{"formula": "amorphous In-Ga-Zn-O (In:Ga:Zn = 1:2:1)", "case": "O atom (of a hydroxyl; neighbours Ga at 1.87 Å (which has 4 O), Ga at 1.89 Å (5 O); H at 1.016 Å; 1.02 Å from the defect) at interstitial H (charge +1; as a hydroxyl; nearest metals Ga at 2.3 Å, Ga at 2.6 Å, In at 2.7 Å, Ga at 2.8 Å and In at 3.0 Å)", "xc": "DFT (r2SCAN)", "remark": "not checked against measurements; a learned potential made the glass; without the cell's charged background, about 0.2 eV higher per unit of positive charge; with the core hole its sign may differ", "initial-state O 1s binding energy relative to the average for oxygen in the defect-free film [eV]": 0.52, "initial-state O 1s core-level binding energy shift relative to the same atom in the defect-free structure [eV]": 1.22}
{"formula": "zirconium disilicide", "sg": "Cmcm", "case": "solute Ru atoms, chemical potentials bounded by the elemental phases or spontaneous vacancy formation, competing compounds not considered", "xc": "optB86b-vdW on r²SCAN geometries", "remark": "the same calculation in r2SCAN missed its lab check", "activation energy for Zr-vacancy-mediated diffusion at equilibrium under Zr-rich conditions, referenced to the most stable site [eV]": 10.20, "activation energy for Zr-vacancy-mediated diffusion at equilibrium under Si-rich conditions, referenced to the most stable site [eV]": 6.18}
{"formula": "dissociation of adsorbed SiH2Cl2 into SiH2Cl* and Cl* on the Ni/Si-terminated (111) surface of NiSi at a Cp precoverage of 1.9 nm⁻²", "case": "cell cross-section 1.54 nm^2", "xc": "harmonic transition-state theory on r²SCAN+rVV10//rev-vdW-DF2", "remark": "the same calculation in rev-vdW-DF2 missed its lab check on clean surfaces' barriers; an adsorbed state may be short-lived; getting through the layer probably has a higher barrier; only an estimate, as no saddle converged", "log₁₀ of the forward rate constant kf (s⁻¹) at 200 °C": 12.1, "log₁₀ of the forward rate constant kf (s⁻¹) at 300 °C": 12.0, "log₁₀ of the forward rate constant kf (s⁻¹) at 400 °C": 11.9}
{"formula": "gaseous c-Si6H12", "case": "name: cyclohexasilane", "xc": "binary-encounter-Bethe (BEB) theory on G0W0 levels//ωB97X-D3(BJ)", "remark": "not checked against measurements", "σ_ion (total, electron impact, 10 eV) [Å²]": 0.0964, "σ_ion (total, electron impact, 12 eV) [Å²]": 1.73, "σ_ion (total, electron impact, 15 eV) [Å²]": 6.24, "σ_ion (total, electron impact, 20 eV) [Å²]": 13.5, "σ_ion (total, electron impact, 30 eV) [Å²]": 22.2, "σ_ion (total, electron impact, 50 eV) [Å²]": 26.8}
{"formula": "amorphous In-Ga-Zn oxide (In:Ga:Zn = 1:4:1)", "case": "Ga atom (bonded to 5 O; to 4 O without the defect; 3.55 Å from the defect) at interstitial H (charge -1; as a hydroxyl; nearest metals Ga at 2.4 Å, Ga at 2.5 Å, Ga at 2.6 Å, Ga at 3.0 Å and In at 3.1 Å)", "xc": "DFT (r2SCAN)", "remark": "not checked against measurements; a learned potential made the glass; metals trap two of the electrons, and in HSE06 such forms are almost never as stable as charge +1; without the cell's charged background, about 0.2 eV higher per unit of positive charge; with the core hole its sign may differ", "initial-state Ga 1s binding energy relative to the average for gallium in the defect-free film [eV]": -0.17, "initial-state Ga 1s core-level binding energy shift relative to the same atom in the defect-free structure [eV]": -0.02}
{"formula": "bare GaAs(110)", "case": "etch step (*As)2(*AsH)GaBr → the surface without it + GaBr(g) (GaBr leaving; once the site has reacted with 1 HBr), 1.35 nm² cell", "xc": "rev-vdW-DF2//r²SCAN+rVV10", "remark": "not checked against measurements; a spin crossing wasn't calculated; it's only for a move to another site; the saddle may be that of another motion", "effective barrier (largest energy rise from an earlier to a later state along the pathway, including desorption) [eV]": 2.24}
{"formula": "sapphire (aluminum oxide)", "case": "Co_i, charge +2, spin 3/2, about Ci symmetry, nucleus: Al with 6 O at 1.83 to 2.01 Å, 3.69 Å from the atom with the most spin, mean of 2 alike", "xc": "r²SCAN on HSE06 geometries", "atomic spin population (Voronoi partitioning) [electrons]": 0.002}
{"formula": "reaction chd* → cyclo[CH2CHCHCHCHCH]* + H* on Ru(0001) precovered with 1.3 cod per nm²", "case": "1.59 nm² cell, chd: 1,3-cyclohexadiene, cod: 1,5-cyclooctadiene", "xc": "optB88-vdW//rev-vdW-DF2", "remark": "the same calculation in rev-vdW-DF2 missed its lab check on clean surfaces' barriers; any barrier to entering the layer is left out", "transition-state level on the energy profile, with the gas-phase reactant as zero [eV]": -1.87}
{"formula": "iridium", "sg": "Fm-3m", "case": "surface step with line direction [1-10] on the (110) plane, 9-fold coordinated Ir atom (neighbors within 3.25 Å) on the stepped (7 7 -1) surface with 13.4 Å wide terraces and unreconstructed single-layer steps", "xc": "DFT-PBEsol", "displacement Δz from the ideal bulk site along the outward normal of the vicinal surface [Å]": -0.07, "average bond length change relative to bulk [%]": -1.6, "εd − EF (occupied states only) [eV]": -3.36}
{"formula": "HBr* on rutile GeO2(110) fluorinated with 5.6 on-top and 5.6 bridging F per nm²", "case": "adsorbed without dissociation, 0.93/nm²", "xc": "ωB97M-V//r²SCAN+rVV10", "remark": "not checked against measurements; depends on the slab's thickness", "Ead (negative values indicate attraction to the surface) [eV]": -0.26}
{"formula": "amorphous In-Ga-Zn oxide (In:Ga:Zn = 1:3:6)", "case": "O atom (bonded to 1 Ga and 2 Zn; 3.54 Å from the defect) at an O vacancy (charge 0; the missing O was bonded to 2 Ga and 1 Zn; nearest metals Ga at 1.5 Å, Ga at 1.6 Å, Zn at 2.4 Å, Ga at 3.3 Å and Zn at 3.5 Å)", "xc": "DFT (r2SCAN)", "remark": "not checked against measurements; a learned potential made the glass; with the core hole its sign may differ", "initial-state O 1s binding energy relative to the average for oxygen in the defect-free film [eV]": 0.03, "initial-state O 1s core-level binding energy shift relative to the same atom in the defect-free structure [eV]": 0.21}
{"formula": "uncoated rutile-phase TiO2(110)", "case": "ordered monolayer of the carboxylic acid C11H5F17O2 (R-COOH → RCOO* + H*, R = 1H,1H,2H,2H-perfluorodecyl, H* on a surface anion)", "xc": "rev-vdW-DF2", "remark": "not checked against measurements; sensitive to the slab's thickness; a small difference, which magnifies errors; at one density or more, protons moved, so the layer isn't quite the equation's product", "reaction energy per additional molecule as coverage goes from 2.61 to 3.49 nm⁻² (negative if favourable) [eV]": -1.6}
{"formula": "O-substituted 3C-SiC (F-43m, 1.56% of the Si sublattice, dopant concentration 7.6×10²⁰ cm⁻³)", "case": "periodic array of neutral dopants, at the undoped r2SCAN lattice, site symmetry mm2", "xc": "DFT (r2SCAN)", "remark": "not checked against measurements", "average bond length around O [Å]": 2.007, "smallest first-neighbour distance around oxygen [Å]": 1.554, "longest bond distance from O to its first coordination shell [Å]": 2.460, "displacement of the O atom from its ideal lattice site [Å]": 0.47, "supercell magnetic moment per dopant atom [μ_B]": 2, "mean nearest-neighbour distance at the substitution site in the pristine host [Å]": 1.887}
{"formula": "homogeneous gas-phase protolytic reaction between Ni(CH2CHCH2)2 and CH3CH2OH producing Ni(CH2CHCH2)(CH3CH2O) and CH3CHCH2", "xc": "ωB97M-V//ωB97X-D3(BJ)", "remark": "this method missed its lab check on activation energies; the saddle lies below the separated products", "enthalpy of activation at 298 K (singlet pathway, from separated reactants) [kJ/mol]": 46.4}
{"formula": "vanadium mononitride", "sg": "P-6m2", "case": "Y diffusing by the vacancy mechanism, substitutional on the V site, paired with a V vacancy, chemical potentials limited by the elemental phases or spontaneous vacancy formation, competing compounds neglected", "xc": "PBEsol on r²SCAN geometries", "remark": "the same calculation in r2SCAN missed its lab check; a structure wasn't relaxed in its final electronic state; diffusion in real samples may be far faster", "activation energy of diffusion with equilibrium vacancies, V-rich [eV]": 6.52, "activation energy of diffusion with equilibrium vacancies, N-rich [eV]": 3.77}
{"formula": "diamond cubic silicon", "sg": "Fd-3m", "case": "C_i–B_Si center, spin-polarized, total moment 0 μB at charge state +1 and 1 μB at charge state 0", "xc": "DFT (r2SCAN)", "remark": "one charge would lose its carrier to a band", "generalised configuration coordinate offset ΔQ between the +1 and 0 charge states [amu^½ Å]": 5.90, "maximum displacement of any atom between the q = +1 and q = 0 geometries [Å]": 0.72}
{"formula": "an α-In2Se3-type monolayer of Ga2S2Se (S-Ga-S-Ga-Se from the bottom)", "case": "relaxed from a polar start, fourfold metal below and sixfold above", "xc": "DFT-PBEsol", "remark": "not checked against measurements", "lattice constant a [Å]": 3.654, "distance between the top and bottom atomic planes [Å]": 6.00, "height of the central anion layer above the metals' mean position [Å]": 0.351, "out-of-plane 2D polarization (positive upward) [pC/m]": -10.36, "electric potential of the vacuum above relative to the vacuum below [V]": -1.170}
{"formula": "Mo2C", "sg": "Pbcn", "case": "Os migration by the vacancy mechanism, on Mo's site, paired with a vacancy of Mo, axes a < c < b", "xc": "DFT (r2SCAN)", "osmium Bader net charge in the minimum-energy state [e]": 0.01, "m_Os, lowest-energy state [μ_B]": 0, "ΔV_rel (ground state) [Å^3]": -5.7, "minimum Os-C distance in the ground state [Å]": 2.06}
{"formula": "Si-site B substitution at the coincidence interface joining Pnma NiSi(010) to Ta-terminated WC-type TaN(0001)", "case": "most compressed Si site, solute density 1/1.42 nm⁻², coincidence cell 5:19, twist 7.4°, ε(TaN) = 3.5%, -3%", "xc": "DFT (r2SCAN)", "remark": "not checked against measurements; an idealized interface, with no sites tried inside the TaN", "energy change on moving the solute from a substitutional site in bulk NiSi to the segregation site [eV]": -0.52}
{"formula": "amorphous Ga-Zn oxide (Ga:Zn = 2:1)", "case": "O atom (neighbours Ga at 1.86 Å (which has 4 O), Ga at 1.90 Å (3 O), Ga at 1.92 Å (4 O); 2.38 Å from the defect) at an O vacancy holding one H (charge +1; as H on metal; the missing O was bonded to 2 Ga and 2 Zn; nearest metals Ga at 1.7 Å, Ga at 2.2 Å, Zn at 2.5 Å, Zn at 2.5 Å and Zn at 2.9 Å)", "xc": "LAK on r²SCAN geometries", "remark": "such values missed their lab check; a learned potential made the glass", "¹⁷O quadrupole coupling C_Q (eQV_zz/h) [MHz]": 5.78, "EFG asymmetry parameter η": 0.60}
{"formula": "perovskite BaTiO3:Nd,Al (4 Nd_Ba + 4 Al_Ti per 8 f.u.)", "case": "one SQS realization, stress-free, space group Cc, pseudocubic lattice axes a ≤ b ≤ c, monodomain at 0 K, mechanically clamped", "xc": "DFT-PBEsol", "remark": "the same calculation in r2SCAN+rVV10 missed its lab check", "average static dielectric constant": 62.3, "total (electronic + ionic) dielectric constant along a": 57.3, "static relative permittivity along the b axis": 57.3, "static εr along c": 72.2}
{"formula": "one Cr atom on free-standing pristine monolayer 1H-WSe2, at 6% biaxial tension", "xc": "r²SCAN+rVV10", "remark": "this method missed its lab check; the top is a crossing of two electronic states", "ΔETS for atom permeation, referenced to the gas-phase atom [eV]": -0.47, "transition-state energy for passing through the sheet, relative to bulk Cr [eV]": 3.28}
{"formula": "zinc-blende aluminum arsenide", "sg": "F-43m", "case": "Al_As, spin-polarized, total moment 1 μB at charge state -1 and 0 μB at charge state -2", "xc": "DFT (r2SCAN)", "remark": "such barriers missed their lab check, and real ones can be far lower", "classical electron trapping barrier from configuration-coordinate potential energy curves, defect charge -1 before capture [eV]": 0.03, "Marcus barrier for electron capture in charge state -1 [eV]": 0.02, "Marcus hole-capture barrier, q = -2 [eV]": 1.56}
{"formula": "normal spinel magnesium aluminum oxide", "case": "P_Al", "xc": "DD-RSH-CAM", "P–O nearest-neighbour bond length for charge +2 [Å]": 1.72, "P off-site displacement, q = +2 [Å]": 0.00, "P–O nearest-neighbour bond length for charge 0 [Å]": 1.64, "P off-site displacement, q = 0 [Å]": 0.29}